InGaZnO4 quenched into the amorphous state at 3 K ps⁻¹, O atom (bonded to 1 Ga and 2 Zn; 2.75 Å from the defect) at interstitial H (charge -1; as a hydroxyl; nearest metals Ga at 2.4 Å, In at 2.4 Å, Zn at 2.4 Å, In at 2.7 Å and Ga at 3.4 Å) by DFT (r2SCAN) (remark: not checked against measurements; a learned potential made the glass; metals trap two of the electrons, and in HSE06 such forms are almost never as stable as charge +1; includes a lasting rearrangement of the glass; without the cell's charged background, about 0.2 eV higher per unit of positive charge; with the core hole its sign may differ) => ΔEB(O 1s, initial state) with respect to the pristine-film O average -0.13 eV, initial-state chemical shift of the O 1s XPS binding energy from the same atom's defect-free value 0.17 eV
180° polarization domain wall on (21-30) in wurtzite-structure ZnS, array of kinks spaced 2.5 cells apart on an IDB*, wall moves as the kinks move, +4% equibiaxial strain in the (0001) plane by r2SCAN+rVV10 => Zn mean bond length (domain interior) 2.371 Å, lav(Zn), domain wall 2.374 Å, average Zn bond length at the saddle point of domain-wall motion 2.384 Å
Ni-terminated δ-Ni2Si(100) (axes b < a < c) with adsorbed cyclo[CH2CH2CH2CH2CH] by rev-vdW-DF2 => Bader net charge Q_ads -0.06 e, adsorption-induced work function shift Δφ for a surface area of 1.05 nm² per adsorbate -0.91 eV, highest harmonic wavenumber of the adsorbate 3032 1/cm
electron-impact ion-pair formation from gas-phase Nb(NH2)4 yielding Nb(NH2)3⁺ and NH2⁻ by PBE0-D3(BJ)//ωB97X-D3(BJ) (remark: not checked against measurements) => minimum energy thermochemically required for the reaction at 0 K 9.06 eV
near-interface oxygen vacancy in a-HfO2/a-InGaZn4O7, 5.5 Å into the amorphous HfO2 from interface 2, total charge +1, reaction: H in the O vacancy → the vacancy + H on a nearby anion by HSE06 + transition-state theory with a kT/h prefactor (remark: one path at one site in one model; may include a change elsewhere in the stack; not checked against measurements) => base-10 logarithm of the zero-point-corrected forward rate in s⁻¹ at 125 °C -20.1, base-10 logarithm of the zero-point-corrected forward rate in s⁻¹ at 400 °C -6.4
unsupported (0001) nanosheet of 5 cation layers taken from the wurtzite polymorph of ZnO (P6_3mc), bare, faces named by its polarization as cut by r2SCAN+rVV10 (remark: not checked against measurements; the film left that phase as it relaxed, and what it became depends on the search) => effective coordination number (ECoN) of cation layer 1 from the positive polar face 3.1, effective coordination number (ECoN) of cation layer 2 from the positive polar face 3.1, effective coordination number (ECoN) of cation layer 3 from the positive polar face 3.2, effective coordination number (ECoN) of cation layer 4 from the positive polar face 3.1, effective coordination number (ECoN) of cation layer 5 from the positive polar face 3.1
amorphous SiO2 with 4.1 OH per nm², etch step (*O)2SiF2 + HF(g) + H2O(g) → (*O)SiF3 + *OH + H2O(g) (HF breaking the Si-O back bond, with H2O as the proton's relay), at a site where one Si atom starts bonded to F at 1.58, F at 1.58, O at 1.59, O at 1.61 Å, 1.45 nm² cell by transition-state theory on r2SCAN+rVV10 (remark: this method missed its lab check on barriers; one patch of a glass that a learned potential made; one site of one small amorphous model; the products lie above the transition state; the reference surface relaxed to a lower form; the surface is metastable, as it has a lower form) => log10 of the surface reaction rate constant in s⁻¹ at 25 °C, from the adsorbed state 1.2, log10 of the surface reaction rate constant in s⁻¹ at 250 °C, from the adsorbed state 5.4, log10 of the surface reaction rate constant in s⁻¹ at 600 °C, from the adsorbed state 7.7
gaseous TaF2Cl3⁻, doublet, anion of: trichlorodifluorotantalum by ωB97X-D3(BJ) => Hirshfeld partial charge on tantalum 0.53 e, Hirshfeld charge on each F atom -0.26 e, lowest Cl Hirshfeld atomic charge -0.37 e, highest net charge on an individual chlorine atom from Hirshfeld population analysis -0.28 e, Hirshfeld spin population on the Ta atom 0.79, Hirshfeld Nα − Nβ for each F atom 0.01
Ga2O3 with an amorphous structure, O atom (bonded to 3 Ga at 1.81 to 1.91 Å), quenched, defect-free, sample ID 3 by r2SCAN with semicore states (remark: such values missed their lab check; a learned potential made the glass) => ¹⁷O quadrupole coupling constant (C_Q) 5.97 MHz
β-Si3N4(0001) surface with 6.0 NH2 groups and 6.0 NH groups per nm², etch step (*N)2(*NH)Hf(NH2) + HF(g) + H2O(g) → (*N)2(*NH)HfF + H2O(g) + NH3(g) (HF replacing NH2, with H2O as the proton's relay; Hf in place of the reacting Si atom; the site also has a dative bond to *NH), in-plane cell area of 1.50 nm² by r2SCAN+rVV10 (remark: the saddle covers only a later part of the step; the saddle may be that of another motion) => Δμ⊥ per cell (initial surface → TS, outward positive) -0.36 e Å
otherwise H-covered Si(001)-2×1, reaction Cl* + H* → HCl(g) (recombinative desorption) at the two atoms of one dimer (Si-Cl and Ge-H), 2.36 nm² cell by ωB97M-V//r2SCAN+rVV10 with a CCSD(T) cluster correction (remark: r2SCAN+rVV10 missed its lab check on barriers; no saddle was found) => barrier height 2.70 eV
gas-phase dissociative electron attachment e⁻ + NiPr → iPr⁻ + N, parent molecule: isopropylnitrene by B2GP-PLYP-D3(BJ)//ωB97X-D3(BJ) (remark: not checked against measurements) => minimum energy thermochemically required for the reaction at 0 K 3.35 eV
the gas-phase dissociative electron attachment e⁻ + Cu(O2CH)2 → Cu(O2CH) + O2CH⁻ by B2GP-PLYP-D3(BJ)//ωB97X-D3(BJ) (remark: not checked against measurements) => minimum energy thermochemically required for the reaction at 0 K -0.49 eV
HfO2:Ca (3.12 cat%) in the monoclinic P21/c phase with compensating V_O on 1.56% of sites, coherent with the (111) plane of the polar phase at +2% biaxial strain, in its own most stable orientation, one SQS supercell (Hf31CaO63) by HSE06 on r2SCAN+rVV10 geometries (remark: not checked against measurements) => total energy relative to the ferroelectric orthorhombic (Pca2_1) film 1.2 meV per formula unit
initially unpassivated NiAl(110) with bromine adsorbed to an areal density of 4.3 atoms/nm², cell area 0.92 nm² by r2SCAN+rVV10 (remark: from a provisional projection) => average Al-Ni back-bond ICOHP before surface modification (bonds that stay intact, surface Al that receives 1 added Br) -1.42 eV, ⟨ICOHP⟩ of intact Al–Ni backbonds, after modification, surface Al with 1 added Br -1.32 eV
NH3 on clean Ge(100)-p(2×2) with buckled dimers, 0.78 intact molecules per nm² by r2SCAN+rVV10 => surface distortion energy 0.11 eV, adsorbate preparation energy 0.01 eV, ΔE_int of the deformed adsorbate and slab -1.35 eV, ΔEc,nl on adsorption (nonlocal dispersion term) -0.12 eV, change in zero-point energy upon adsorption 0.12 eV, highest harmonic vibrational frequency of the adsorbate 3545 1/cm